Computed values

Within DFT (LDA), Sc2GaIn3N6 (C2/m) (remark: doubtful: it includes the strain energy of another functional's geometry) is found to have an energy relative to the composition-weighted average of ScInN2 and GaInN2 in their R-3m forms of 11.40 meV atom⁻¹.